First-principles data

When the breaking of the Ti-O bond in a cluster model of TiO2, Ti(OH)F2-OTi(OH)3, on reaction with H3PO4 in the aqueous phase (3 further explicit waters, etchant at 1 mol/L, a path on which the metal first binds the new group) is calculated with ωB97M-V/SMD//B3LYP-D4 (remark: this method missed its lab check; the metal has fewer neighbors than in many solids, so may react far more easily than its film; the metal may hold too few waters; ωB97M-V's barriers on metals are below measured ones; forms with a further bridge, which can be much lower, were left out), the gas-phase electronic contribution to ΔG‡ at 25 °C is 120.8 kJ/mol, the implicit solvation contribution to the free energy barrier at 25 °C is -59.6 kJ/mol, the zero-point component ΔE_ZPE of the Gibbs activation energy at 25 °C is -6.0 kJ/mol, the thermal enthalpy correction to ΔG‡ (excluding ZPE) at 25 °C is -1.7 kJ/mol and the −TΔ‡S (25 °C) is 1.9 kJ/mol. When the breaking of the silicon-silicon bond in SiF3-SiH2SiH3 (a molecular model of silicon) by HF under aqueous conditions (3 further explicit waters, etchant at 1 mol/L, associative path) is calculated with ωB97M-V/SMD//B3LYP-D4 (remark: this method missed its lab check; B3LYP-D4 and ωB97M-V disagree, so the saddle may be misplaced), the gas-phase electronic contribution to ΔG‡ at 25 °C is 81.4 kJ/mol, the implicit solvation contribution to the free energy barrier at 25 °C is -34.8 kJ/mol, the zero-point component ΔE_ZPE of the Gibbs activation energy at 25 °C is -0.4 kJ/mol, the thermal enthalpy correction to ΔG‡ (excluding ZPE) at 25 °C is 3.2 kJ/mol and the −TΔ‡S (25 °C) is 42.9 kJ/mol.